Within scalar-relativistic r2SCAN, the isolated neutral Ca–Sb diatomic system (lowest-lying state found, unrestricted orbitals) is found to have a ⟨S²⟩(R = 1.2 Å) of 0.75, a ⟨S²⟩(R = 1.3 Å) of 0.75, a ⟨S²⟩(R = 1.4 Å) of 0.75, a ⟨S²⟩(R = 1.5 Å) of 0.75, a ⟨S²⟩(R = 1.6 Å) of 0.75 and a ⟨S²⟩(R = 1.8 Å) of 0.75. the isolated neutral Se–Sn diatomic system (lowest-lying state found, unrestricted orbitals) was studied in scalar-relativistic r2SCAN, where its ⟨S²⟩(R = 0.7 Å) equals 0.00, its ⟨S²⟩(R = 0.8 Å) equals 0.00, its ⟨S²⟩(R = 0.9 Å) equals 0.00, its ⟨S²⟩(R = 1 Å) equals 0.00, its ⟨S²⟩(R = 1.1 Å) equals 0.00 and its ⟨S²⟩(R = 1.2 Å) equals 0.00. Within scalar-relativistic r2SCAN, the isolated neutral Si–Pd diatomic system (lowest-lying state found, unrestricted orbitals) is found to have a ⟨S²⟩(R = 0.2 Å) of 0.00, a ⟨S²⟩(R = 0.25 Å) of 0.00, a ⟨S²⟩(R = 0.3 Å) of 0.00, a ⟨S²⟩(R = 0.35 Å) of 2.01, a ⟨S²⟩(R = 0.4 Å) of 2.01 and a ⟨S²⟩(R = 0.45 Å) of 2.01. the isolated neutral B–Pt diatomic system (lowest-lying state found, unrestricted orbitals) was studied in scalar-relativistic r2SCAN, where its ⟨S²⟩(R = 0.2 Å) equals 3.75, its ⟨S²⟩(R = 0.25 Å) equals 3.75, its ⟨S²⟩(R = 0.3 Å) equals 0.76, its ⟨S²⟩(R = 0.35 Å) equals 0.76, its ⟨S²⟩(R = 0.4 Å) equals 0.76 and its ⟨S²⟩(R = 0.45 Å) equals 0.76. the isolated neutral Sr–Ag diatomic system (lowest-lying state found, unrestricted orbitals) was studied in scalar-relativistic r2SCAN, where its ⟨S²⟩(R = 2.2 Å) equals 0.76, its ⟨S²⟩(R = 2.4 Å) equals 0.76 and its ⟨S²⟩(R = 2.6 Å) equals 0.76. the isolated neutral Na–P diatomic system (lowest-lying state found, unrestricted orbitals) was studied in scalar-relativistic r2SCAN, where its ⟨S²⟩(R = 0.35 Å) equals 0.50, its ⟨S²⟩(R = 0.4 Å) equals 0.83, its ⟨S²⟩(R = 0.45 Å) equals 0.94, its ⟨S²⟩(R = 0.5 Å) equals 2.01, its ⟨S²⟩(R = 0.6 Å) equals 0.00 and its ⟨S²⟩(R = 0.7 Å) equals 0.00. an isolated pair of neutral Mg and Xe atoms (lowest electronic state found, spin-unrestricted) was studied in scalar-relativistic r2SCAN, where its ⟨S²⟩(R = 3 Å) equals 0.00, its ⟨S²⟩(R = 3.25 Å) equals 0.00, its ⟨S²⟩(R = 3.5 Å) equals 0.00, its ⟨S²⟩(R = 3.75 Å) equals 0.00 and its ⟨S²⟩(R = 4 Å) equals 0.00. the isolated neutral B–W diatomic system (lowest-lying state found, unrestricted orbitals) was studied in scalar-relativistic r2SCAN, where its ⟨S²⟩(R = 0.15 Å) equals 0.75, its ⟨S²⟩(R = 0.2 Å) equals 0.75, its ⟨S²⟩(R = 0.25 Å) equals 0.75, its ⟨S²⟩(R = 0.3 Å) equals 0.75, its ⟨S²⟩(R = 0.35 Å) equals 0.75 and its ⟨S²⟩(R = 0.4 Å) equals 0.75.